DFT results

| Compound | Symmetry | System | Functional | Remark | Result |
|---|---|---|---|---|---|
| ordered Hf<sub>0.5</sub>Zr<sub>0.5</sub>W<sub>0.5</sub>Mo<sub>1.5</sub> | R3m | tantalum replacing molybdenum, sublattice concentration 1/12 | r2SCAN meta-GGA | - | average DOS within approximately ±0.4 eV of the Fermi level 0.520 states/eV per atom |
| PdAu<sub>3</sub> | I4/mmm | neutral palladium-site vacancy, supercell size: 32 atoms | DFT (PBEsol) | - | average DOS within approximately ±0.4 eV of the Fermi level 0.331 states/eV per atom |
| ordered Hf<sub>0.5</sub>Zr<sub>0.5</sub>N | P3m1 | tantalum replacing zirconium (site 3 of 4), doped with 25% tantalum | r2SCAN meta-GGA | - | average DOS within approximately ±0.4 eV of the Fermi level 0.246 states/eV per atom |
| TaMoS<sub>2</sub>Se<sub>2</sub> | P3m1 | chlorine replacing sulfur (next to 3 Mo), doped with 12.5% chlorine and biaxially strained by -1.5% in the (0001) plane | vdW-DF-cx | doubtful: the average over energy may be far from the value at the Fermi level itself, and can even change the other way | average DOS within approximately ±0.4 eV of the Fermi level 0.462 states/eV per atom |
| SrIr2 | Fd-3m | - | LAK | doubtful: the average over energy may be far from the value at the Fermi level itself, and can even change the other way | average DOS within approximately ±0.4 eV of the Fermi level 0.890 states/eV per atom |
| TaW<sub>2</sub>Si<sub>6</sub> | C2/m | neutral silicon-site vacancy (next to 5 Si and 5 W), supercell size: 27 atoms | rev-vdW-DF2 | - | average DOS within approximately ±0.4 eV of the Fermi level 0.328 states/eV per atom |
| Cr<sub>5</sub>Te<sub>5</sub>S<sub>3</sub> | Cm | - | DFT (PBEsol) | - | average DOS within approximately ±0.4 eV of the Fermi level 0.397 states/eV per atom; spin polarisation in the vicinity of the Fermi level 65.69 % |
| Pb2Cd2Se3S | I4/mmm | - | DFT (PBE) | - | average DOS within approximately ±0.4 eV of the Fermi level 0.155 states/eV per atom |
| PdPtSi2 | Pmc21 | - | LDA (VWN) | - | average DOS within approximately ±0.4 eV of the Fermi level 0.258 states/eV per atom |
| La<sub>2</sub>Pt<sub>3</sub>AuSi<sub>4</sub> | C2 | germanium replacing silicon (site 1 of 2), sublattice concentration 1/12 | DFT (PBE) | - | average DOS within approximately ±0.4 eV of the Fermi level 0.413 states/eV per atom |
| Cd3S2Se | I4/mmm | As substituting for S, 10% As | r2SCAN meta-GGA | doubtful | average DOS within approximately ±0.4 eV of the Fermi level 0.183 states/eV per atom |
| orthorhombic osmium diboride | - | - | DFT (PBEsol) | - | average DOS within approximately ±0.4 eV of the Fermi level 0.221 states/eV per atom |